First-principles data

Crystal; Space group; System; Method; Remark; Result
α-quartz SiO2(0001) with 9.7 geminal silanols per nm², after adding 2.8 HCl per nm²; -; one impact of a neutral 25 eV Ar atom, incident along the normal, aimed at a point 0.1 Å from the highest Si atom, on a line that passes 1.83 Å from H 1.2 Å above the top and 1.46 Å from H 0.7 Å above the top, slab at 0 K, depths below the host's highest atom, negative above it; r2SCAN molecular dynamics; "the total energy wasn't well conserved; one trajectory, not a mean"; "kinetic energy of the projectile at t = 1.2 fs 25.01 eV; kinetic energy of the projectile at t = 7.1 fs 24.94 eV; kinetic energy of the projectile at t = 13 fs 24.66 eV; kinetic energy of the projectile at t = 19 fs 24.07 eV; kinetic energy of the projectile at t = 25 fs 23.32 eV; kinetic energy of the projectile at t = 31.1 fs 21.76 eV"
IrAl; Pm-3m; interstitial Br diffusion, highest-energy TS for 3D migration, Br coordination: 4 Al + 2 Ir; DFT-r2SCAN; "the real crystal is probably full of vacancies, unlike this ideal one; rough, from a coarse k-mesh"; relaxation volume 34.8 Å^3
HfO2; Pca21; interstitial O next to interstitial O, charge -4, at a 3-fold site of O, C1 symmetry, local vibrational mode: the only one found about its light atoms; DFT-r2SCAN; may lie within the host's longitudinal optical band; normalised kinetic energy distribution (KED) weight in the mode for a neighbouring O atom 2.31 Å away from the defect's O 0.03
IrSi; Pnma; free-standing (101) nanofilm (thickness 1.25 nm), slab of 18 atomic layers cleaved to leave Ir 0.21 Å above the underlying Si plane on each face; DFT-r2SCAN; "magnetic here, unlike the bulk, perhaps spuriously; functionals differ widely on its moments"; g(EF), electronic density of states per atom at the Fermi level 0.399 states/(eV atom)
otherwise clean 2×1-reconstructed Si(001) surface; -; "reaction SnCl3* → SnCl2* + Cl* (decomposition of an adsorbed fragment; the group's Cl moves to a surface Si atom that is three or more bonds from its site, and its Sn atom bonds to a surface Si atom that is three or more bonds from its site) at neighbouring atoms of two dimers in one row (Si-SnCl3 and Si-Cl), cell area 2.36 nm²"; r2SCAN+rVV10; "its k-points omit Γ, so the gap may be too wide; the surface rearranged as it relaxed"; "ε_HOMO of the starting slab relative to the vacuum level -5.10 eV; energy of the slab's lowest unoccupied state relative to the vacuum level before reaction -4.54 eV"
the gas-phase ligand exchange SiHBr3 + BH3 → SiH2Br2 + BH2Br; -; -; CCSD(T)//ωB97X-D3(BJ); not checked against measurements; enthalpy change from reactants to products at 298 K -5.2 kJ/mol
single Co interstitial in amorphous SiOₓ, x = 1.5; -; Fermi level in the centre of the gap; HSE06 on r2SCAN geometries; "not checked against measurements; the glass is a bond-switching model; no lower charge was tried"; thermodynamically stable charge state 0.00 e
the reaction Ti(CH3CH(CH3)O)4* → Ti(CH3CH(CH3)O)3(CH3C(CH3)O)* + H* on Si-terminated C54-TiSi2(111) precovered with 3.3 N(CH3)2 per nm²; -; 1.82 nm² cell; rev-vdW-DF2; -; "stretched C-H bond length in the TS geometry (bond breaking) 3.32 Å; magnitude of the TS imaginary frequency with the slab atoms held fixed 407 cm⁻¹; net charge on the adsorbate at the saddle point (Bader partitioning) -0.57 e; E_ZPE(TS) − E_ZPE(IS) -0.23 eV"